At the DFT (r2SCAN) level, Mo1 P1 Zr1 (P-62m, hexagonal) shows an average Bader charge of Zr of 1.53 e, an average Bader charge of Mo of -0.02 e and an average Bader charge of P of -1.52 e.
According to DFT (r2SCAN), Ca2 O8 Ti3 (C2/m, monoclinic) has an average Bader charge of Ca of 1.63 e, an average Bader charge of Ti of 2.32 e and an average Bader charge of O of -1.28 e.
According to DFT (r2SCAN), WMo2Fe (Cmmm) has an average Bader charge of W of -0.08 e, an average Bader charge of Mo of 0.08 e and an average Bader charge of Fe of -0.08 e.
At the r2SCAN+U+rVV10 level, Cl6 Fe2 Pb1 (C2/c, monoclinic) shows an average Bader charge of Pb of 1.38 e, an average Bader charge of Fe of 1.32 e and an average Bader charge of Cl of -0.67 e.
According to r2SCAN+rVV10, As1 Cs1 S4 Sr1 (P2_1/m, monoclinic) has an average Bader charge of Cs of 0.84 e, an average Bader charge of Sr of 1.57 e, an average Bader charge of As of 1.19 e and an average Bader charge of S of -0.90 e.
According to DFT (r2SCAN), Al6 B8 Eu1 O24 Y1 (C2, monoclinic) has an average Bader charge of Eu of 2.17 e, an average Bader charge of Y of 2.31 e, an average Bader charge of Al of 2.61 e, an average Bader charge of B of 2.43 e and an average Bader charge of O of -1.65 e.
At the DFT (r2SCAN) level, Al8 Ni1 Zr2 (P4/mmm, tetragonal) shows an average Bader charge of Zr of 0.86 e, an average Bader charge of Ni of -3.71 e and an average Bader charge of Al of 0.25 e.
According to DFT (r2SCAN), Ca5 Mg2 (R-3m, rhombohedral) has an average Bader charge of Ca of 0.98 e and an average Bader charge of Mg of -2.44 e.
According to DFT (r2SCAN), Hf2 In5 Ni2 Zr2 (P2/m, monoclinic) has an average Bader charge of Hf of 1.41 e, an average Bader charge of Zr of 1.28 e, an average Bader charge of Ni of -1.34 e and an average Bader charge of In of -0.54 e.
At the DFT (r2SCAN) level, Ag1 O6 Pu1 Rh1 (C2/c, monoclinic) shows an average Bader charge of Ag of 1.06 e, an average Bader charge of Rh of 1.53 e, an average Bader charge of Pu of 2.67 e and an average Bader charge of O of -0.88 e.
At the DFT (r2SCAN) level, Al3 Pd1 Sc4 (P4/mmm, tetragonal) shows an average Bader charge of Sc of 1.38 e, an average Bader charge of Pd of -1.77 e and an average Bader charge of Al of -1.25 e.
According to r2SCAN+rVV10, RbK2TlI4 (P2/m) has an average Bader charge of Rb of 0.82 e, an average Bader charge of K of 0.83 e, an average Bader charge of Tl of 0.61 e and an average Bader charge of I of -0.77 e.
At the r2SCAN+rVV10 level, C30H24F6N8O8S2Zn (P-1, triclinic) shows an average Bader charge of Zn of 1.35 e, an average Bader charge of C of 0.44 e, an average Bader charge of O of -1.35 e, an average Bader charge of N of -1.32 e, an average Bader charge of H of 0.16 e and an average Bader charge of S of 3.50 e.
According to DFT (r2SCAN), Ge3 Pt4 Sr2 Y1 (P-4m2, tetragonal) has an average Bader charge of Sr of 1.41 e, an average Bader charge of Y of 1.65 e, an average Bader charge of Pt of -1.17 e and an average Bader charge of Ge of 0.07 e.
According to DFT (r2SCAN), Cs3(NH3)4H3 (I-43d) has an average Bader charge of Cs of 0.83 e, an average Bader charge of N of -1.24 e and an average Bader charge of H of 0.16 e.
According to DFT (r2SCAN), B6 Nb4 Ti1 (Cmmm, orthorhombic) has an average Bader charge of Ti of 1.55 e, an average Bader charge of Nb of 1.07 e and an average Bader charge of B of -0.97 e.